First-principles data

formula  space group  case  functional  computed energy band gap [eV]  experiment
ordered Sr0.5Ca0.5Cl2  P4/nmm  (2+2) SL  CAM-B3LYP  9.5  -
Pd-In compound PdIn2  P4/mmm  -  AM05  0.0  -
BaSrYAsO6  F-43m  -  DD-PBE0  6.4  -
Na4Se3S  P3m1  -  DFT-HSE06  1.6  -
lithium scandium bismuth telluride Li2ScBiTe4  P2/m  -  rev-vdW-DF2  1.1  -
yttrium carbide Y3C2  C2/m  -  DFT-HSE06  0.0  -
ordered Al0.8Ga0.2N  Immm  (001) biaxial strain, ε = -2.4%  DFT-HSE06  4.7  -
Mn  R-3m  (0001) biaxial strain, ε = -1%  DFT-r2SCAN  0.0  unstrained Mn (phase not stated): band gap = 0 eV (a metal, no gap)
cubic WO3  -  (111) biaxial strain, ε = +1.2%  DFT-HSE06  1.7  unstrained WO3 (P21/c): band gap = 2.7 eV
magnesium silicide Mg2Si  Fm-3m  +2% (001) biaxial strain, out-of-plane dimension fixed  DFT-HSE06  0.5  unstrained Mg2Si (antifluorite, Fm-3m): band gap = 0.77 eV (0 K)
In3AlNSb3  Amm2  +1.5% shear, axes [010] and [001]  DFT-PBEsol  0.0  -
CoNiHg2  P4/mmm  -  r2SCAN+rVV10  0.0  -